Q: What does HSE06 hybrid DFT give for H_i in a-In-Mg-Zn-O (In:Mg:Zn = 3:1:2) (12 sampled electron trap sites, E_F at the CBM) (remark: a learned potential made the glass; not checked against measurements)?
A: The percentage of sites with q = +1 as the lowest-energy charge state is 100 %.

Q: What does HSE06 (relaxed in HSE06) give for hydrogen interstitial (H_i) in amorphous In-Si oxide with In:Si = 14:1 (18 sampled electron trap sites, E_F at the CBM) (remark: a learned potential made the glass; not checked against measurements)?
A: The percentage of sites with q = +1 as the lowest-energy charge state is 100 %.